Simulation summary

bare GaAs(001)-β2(2×4), neutral S atom on As's site, A = 2.55 nm² per surface cell
functional: rev-vdW-DF2//r2SCAN+rVV10
remark: r2SCAN+rVV10 missed its lab check; includes a rearrangement of the surface; the reference has a trapped carrier, so it depends on that one's depth
segregation energy from the seventh atomic layer to the third atomic layer (a threefold site next to one anion) (negative if favourable): -0.59 eV